Calculated properties

rhombohedral Sr2IrNi (R3m) by vdW-DF3-opt1 -> electronic DOS in a window of about ±0.2 eV centered on the Fermi energy 1.316 states/eV per atom, average vF 2.140 10⁵ m/s